1. reaction 2 Ni(CH2CHCH2)Cp(g) + 7 Al(C2H5)3(g) → Ni2Al3(s) + 2 Al(CH2CHCH2)(C2H5)2(g) + 2 AlCp(g) + 17 C2H4(g) + 17/2 H2(g): r2SCAN+rVV10//rev-vdW-DF2 (remark: this method missed its lab check, putting depositions too far uphill) electronic contribution to the reaction energy 14.41 eV, reaction free energy at 200 °C with each gas at 1 bar -0.44 eV, reaction free energy at 300 °C with each gas at 1 bar -3.04 eV, reaction free energy at 400 °C with each gas at 1 bar -5.61 eV